Simulation summary

- BaY2ZnO5 (#62): DFT-HSE06 calculated direct band gap 4.71 eV